Calculated properties

At the Boltzmann equation in r2SCAN+rVV10 level, Se8S (P2/c) (temperature: 300) shows a lattice thermal conductivity (κ_xx + κ_yy + κ_zz)/3 at 300 K (r2SCAN, BTE) of 0.95 W m-1 K-1, a κ_lat along the lowest-conductivity axis (T = 300 K, BTE, r²SCAN) of 0.39 W m-1 K-1, a ratio of largest to smallest principal lattice thermal conductivity at 300 K from the phonon Boltzmann equation at the r²SCAN level of 4.98, an average relative linewidth ⟨Γ/ω⟩ at 300 K from the r2SCAN phonon Boltzmann equation of 5.15 % and a relative coherence contribution to the lattice thermal conductivity at 300 K (BTE, r2SCAN) of 19.04 %. At the Boltzmann equation in r2SCAN+rVV10 level, CsInSb2As2 (C2221) (temperature: 300) shows a lattice thermal conductivity (κ_xx + κ_yy + κ_zz)/3 at 300 K (r2SCAN, BTE) of 1.14 W m-1 K-1, a κ_lat along the lowest-conductivity axis (T = 300 K, BTE, r²SCAN) of 0.50 W m-1 K-1, a ratio of largest to smallest principal lattice thermal conductivity at 300 K from the phonon Boltzmann equation at the r²SCAN level of 3.53, an average relative linewidth ⟨Γ/ω⟩ at 300 K from the r2SCAN phonon Boltzmann equation of 1.39 % and a relative coherence contribution to the lattice thermal conductivity at 300 K (BTE, r2SCAN) of 3.64 %. According to Boltzmann equation in r2SCAN, RbKHfTaON3 (Pbca) (temperature: 300) has a lattice thermal conductivity (κ_xx + κ_yy + κ_zz)/3 at 300 K (r2SCAN, BTE) of 0.96 W m-1 K-1, a r2SCAN average phonon linewidth-to-frequency ratio at 300 K of 4.9 % and a r2SCAN coherence fraction κ_C/(κ_P + κ_C) at 300 K of 51 %. At the Boltzmann equation in r2SCAN+rVV10 level, KNaGa2Bi2Sb6 (Pmn21) (temperature: 300) shows a lattice thermal conductivity (κ_xx + κ_yy + κ_zz)/3 at 300 K (r2SCAN, BTE) of 0.91 W m-1 K-1, a κ_lat along the lowest-conductivity axis (T = 300 K, BTE, r²SCAN) of 0.41 W m-1 K-1, a ratio of largest to smallest principal lattice thermal conductivity at 300 K from the phonon Boltzmann equation at the r²SCAN level of 4.52, an average relative linewidth ⟨Γ/ω⟩ at 300 K from the r2SCAN phonon Boltzmann equation of 3.00 % and a relative coherence contribution to the lattice thermal conductivity at 300 K (BTE, r2SCAN) of 9.11 %. According to Boltzmann equation in r2SCAN, Sn2As5 (C2/m, monoclinic) (temperature: 300) has a lattice thermal conductivity (κ_xx + κ_yy + κ_zz)/3 at 300 K (r2SCAN, BTE) of 7.61 W m-1 K-1, a lowest directional κ_L at 300 K (r2SCAN) of 2.16 W m-1 K-1, a r2SCAN anisotropy ratio (max/min) of the lattice thermal conductivity κ_L at 300 K of 7.9, a r2SCAN average phonon linewidth-to-frequency ratio at 300 K of 0.6 % and a relative coherence contribution to the lattice thermal conductivity at 300 K (BTE, r2SCAN) of 0.97 %. At the Boltzmann equation in r2SCAN+rVV10 level, Mg3H2O2 (R-3m, rhombohedral) (temperature: 300) shows a lattice thermal conductivity (κ_xx + κ_yy + κ_zz)/3 at 300 K (r2SCAN, BTE) of 19.51 W m-1 K-1, a mean relative phonon linewidth at 300 K (dispersion-corrected r2SCAN) of 1.1 % and a relative coherence contribution to the lattice thermal conductivity at 300 K (BTE, r2SCAN) of 1.00 %. According to Boltzmann equation in r2SCAN, Au4InGa3O8 (P63/mmc) (temperature: 300, grain: 50) has a lattice thermal conductivity (κ_xx + κ_yy + κ_zz)/3 at 300 K (r2SCAN, BTE) of 12.18 W m-1 K-1, a κ_lat along the lowest-conductivity axis (T = 300 K, BTE, r²SCAN) of 10.64 W m-1 K-1, a ratio of largest to smallest principal lattice thermal conductivity at 300 K from the phonon Boltzmann equation at the r²SCAN level of 1.44, an average relative linewidth ⟨Γ/ω⟩ at 300 K from the r2SCAN phonon Boltzmann equation of 1.69 % and an average lattice thermal conductivity at 300 K for a grain size of 50 nm (r2SCAN) of 5.3 W m-1 K-1. According to Boltzmann equation in r2SCAN, PaMnCSb (P4/nmm, tetragonal) (temperature: 300) (remark: without scattering by spins) has a lattice thermal conductivity (κ_xx + κ_yy + κ_zz)/3 at 300 K (r2SCAN, BTE) of 7.40 W m-1 K-1, a lowest directional κ_L at 300 K (r2SCAN) of 2.08 W m-1 K-1 and a r2SCAN anisotropy ratio (max/min) of the lattice thermal conductivity κ_L at 300 K of 4.8.